Computed values

Task: estimate the PBEsol on HSE06 geometries result for In_Ga–Zn_Ga in wurtzite GaN (P6_3mc) (charge 0, spin 1/2, about Cs symmetry, nucleus: Ga with 4 N at 1.93 to 1.96 Å, 1.95 Å from the atom with the most spin, mean of 2 alike) (remark: the isotropic part lacks core polarization).
Answer: ⁶⁹Ga isotropic hyperfine coupling -37.5 MHz and axial hyperfine coupling constant b of ⁶⁹Ga (with A∥ = a + 2b) 1.55 MHz

Q: What does HSE06 give for a vanadium-on-gallium substitution in beta-Ga2O3 (charge +1, spin 1/2, on the Ga site with 6 O at a mean 2.00 Å, about Cs symmetry, nucleus: Ga with 4 O at 1.83 to 1.88 Å, 3.47 Å from the atom with the most spin, mean of 2 alike) (remark: the isotropic part lacks core polarization)?
A: The ⁶⁹Ga isotropic hyperfine coupling is 4.72 MHz and the axial hyperfine coupling constant b of ⁶⁹Ga (with A∥ = a + 2b) is 0.62 MHz.